{"formula": "hexagonal GaN (gallium nitride)", "sg": "P6₃mc, hexagonal", "case": "substitutional O solute on the N site at the (0001) growth fault (I1), net charge +1 e", "xc": "r²SCAN", "remark": "not checked against measurements", "dopant segregation energy at the site closest to the fault plane, taken from the side of the polar fault with the lower dopant energy, negative values meaning segregation is favored [eV]": 0.080, "dopant segregation energy at the most favorable site near the fault, taken from the side of the polar fault with the lower dopant energy, negative values meaning segregation is favored [eV]": 0.000}
{"formula": "hexagonal SiC (silicon carbide)", "sg": "P6₃mc, hexagonal", "case": "Zr substituting for Si at the (0001) single Shockley-type stacking fault, (4,2) in Zhdanov notation,, 6H, Zhdanov sequence towards the Si face, q = 0", "xc": "HSE06 on r2SCAN geometries", "remark": "not checked against measurements", "E_seg at the site nearest the fault plane, negative for binding [eV]": 0.207, "segregation energy at the lowest-energy site near the fault (negative = bound) [eV]": -0.012}
{"formula": "one copper atom incorporated on the silicon sublattice in the outermost plane of the silicon-terminated (021) face of ZrSi₂", "case": "axes c < a < b", "xc": "RPBE on rescaled rev-vdW-DF2 geometries", "remark": "the same calculation in rev-vdW-DF2 missed its lab check on pure metals; reference state: run without spin, though it may be magnetic", "seg. energy (ref. like site at depth 5.6 Å, negative favors this site) [eV]": 0.09}
{"formula": "cubic GaAs (gallium arsenide)", "sg": "F-43m, cubic", "case": "As-site Te at the (111) ESF, net charge +1 e", "xc": "r2SCAN (VASP)", "remark": "not checked against measurements; uncertain by about 0.005 eV from the potential step across the fault", "dopant segregation energy at the site closest to the fault plane, taken from the side of the polar fault with the lower dopant energy, negative values meaning segregation is favored [eV]": -0.015, "dopant segregation energy at the most favorable site near the fault, taken from the side of the polar fault with the lower dopant energy, negative values meaning segregation is favored [eV]": -0.035}
{"formula": "IrAl", "sg": "Pm-3m", "case": "Nb on Ir's site at the antiphase boundary on (110), with a shift of 1/2[1-11], after sliding sideways from the ideal structure", "xc": "RPBE on r2SCAN geometries", "remark": "not checked against measurements; the guest's magnetic state differs between sites", "E_seg at the site nearest the fault plane, negative for binding [eV]": -0.698}
{"formula": "InN", "sg": "P63mc", "case": "Ca on In's site at the I1 stacking fault on (0001), charge -1", "xc": "PBEsol on r2SCAN geometries", "remark": "not checked against measurements", "dopant segregation energy at the site closest to the fault plane, taken from the side of the polar fault with the lower dopant energy, negative values meaning segregation is favored [eV]": 0.077, "dopant segregation energy at the most favorable site near the fault, taken from the side of the polar fault with the lower dopant energy, negative values meaning segregation is favored [eV]": 0.003}
{"formula": "AlN", "sg": "P63mc", "case": "Ti on Al's site at the I1 stacking fault on (0001), charge +1", "xc": "r²SCAN", "remark": "not checked against measurements", "dopant segregation energy at the site closest to the fault plane, taken from the side of the polar fault with the lower dopant energy, negative values meaning segregation is favored [eV]": 0.052, "dopant segregation energy at the most favorable site near the fault, taken from the side of the polar fault with the lower dopant energy, negative values meaning segregation is favored [eV]": 0.010}
{"formula": "hexagonal Ru (ruthenium)", "sg": "P6₃/mmc, hexagonal", "case": "substitutional Ag solute on the Ru site at the (0001) growth fault (I1)", "xc": "PBEsol on r2SCAN geometries", "remark": "not checked against measurements; the reference site may not be converged", "E_seg at the site nearest the fault plane, negative for binding [eV]": -0.430}
{"formula": "cubic Ge (germanium)", "sg": "Fd-3m, cubic", "case": "H_i at the (111) ESF, net charge +1 e", "xc": "HSE06 on r2SCAN geometries (VASP)", "remark": "not checked against measurements", "E_seg at the lowest-energy site in or beside the fault (negative means bound) [eV]": -0.085}
{"formula": "AlAs", "sg": "F-43m", "case": "Cd on Al's site at the intrinsic stacking fault on (111), charge -1", "xc": "PBEsol on r2SCAN geometries", "remark": "not checked against measurements", "dopant segregation energy at the site closest to the fault plane, taken from the side of the polar fault with the lower dopant energy, negative values meaning segregation is favored [eV]": 0.009, "dopant segregation energy at the most favorable site near the fault, taken from the side of the polar fault with the lower dopant energy, negative values meaning segregation is favored [eV]": -0.013}
{"formula": "W", "sg": "Im-3m", "case": "Ta on W's site at the top of the slip by 1/2[11-1] on (112)", "xc": "r²SCAN", "remark": "not checked against measurements", "E_seg at the site nearest the fault plane, negative for binding [eV]": 0.033}
{"formula": "Hf in place of one Ni atom 1.7 Å below the Ni/Si-terminated NiSi(111) surface", "case": "axes b < a < c, Hf relaxes off the site", "xc": "r2SCAN+rVV10 on rescaled rev-vdW-DF2 geometries", "remark": "the same calculation in rev-vdW-DF2 missed its lab check on pure metals; a host atom moved far off its site; reference state: metastable, as a structure with a displaced host atom lies lower", "seg. energy (ref. like site at depth 4.0 Å, negative favors this site) [eV]": -1.27}